Calculated properties

TaGe (I4₁md, no. 109) was studied in WC, where its density of states within about 0.2 eV of the Fermi level equals 0.884 states/eV per atom and its mean Fermi velocity equals 2.307 10⁵ m/s.

beryllium (P6₃/mmc, no. 194) was studied in PBEsol, where its density of states within about 0.2 eV of the Fermi level equals 0.056 states/eV per atom.

RuVO₄ (Cmmm, no. 65) was studied in PBEsol, where its density of states within about 0.2 eV of the Fermi level equals 0.574 states/eV per atom.

TiGaO₃ (R3c, no. 161) was studied in LDA, where its density of states within about 0.2 eV of the Fermi level equals 0.555 states/eV per atom, its spin polarisation near the Fermi level equals 93.01 % and its largest spin moment on one atom equals 0.833 μB.

Within PBEsol, AgMnO₂ (R-3m, no. 166) is found to have a density of states within about 0.2 eV of the Fermi level of 0.501 states/eV per atom, a mean Fermi velocity of 2.675 10⁵ m/s, a spin polarisation near the Fermi level of -56.49 % and a largest spin moment on one atom of 2.255 μB.

CuGe₂ZrO₅ (P3m1, no. 156) was studied in LDA (VWN), where its density of states within about 0.2 eV of the Fermi level equals 0.236 states/eV per atom.

Within r2SCAN, CuCd₄As₃ (P-6m2, no. 187) (under an applied pressure of 1 GPa) is found to have a density of states within about 0.2 eV of the Fermi level of 0.270 states/eV per atom.

Within WC, WRu₂Co (P4/mmm, no. 123) (using the TaRu₂Co cell parameters) is found to have a density of states within about 0.2 eV of the Fermi level of 0.848 states/eV per atom, a mean Fermi velocity of 4.042 10⁵ m/s and a largest spin moment on one atom of 0.000 μB.

HfTi2Ni2Si3 (Pm) (+1% biaxial strain in the (001) plane) was studied in PBEsol, where its density of states within about 0.2 eV of the Fermi level equals 1.012 states/eV per atom, its energy relative to the unstrained cell equals 0.528 meV/atom and its mean in-plane stress, positive in tension equals 0.627 GPa.

Within LDA, InVP₂Br₂ (P-6m2, no. 187) (ε_[1-100] = -2%, uniaxial) is found to have a density of states within about 0.2 eV of the Fermi level of 0.533 states/eV per atom, an energy relative to the unstrained cell of 1.565 meV/atom and a uniaxial stress, positive in tension of -1.141 GPa.

Within r2SCAN, γ''-iron mononitride is found to have a density of states within about 0.2 eV of the Fermi level of 0.538 states/eV per atom and a mean Fermi velocity of 4.145 10⁵ m/s.

Within r2SCAN, HfZr₂N₃ (P-3m1, no. 164) is found to have a density of states within about 0.2 eV of the Fermi level of 0.300 states/eV per atom.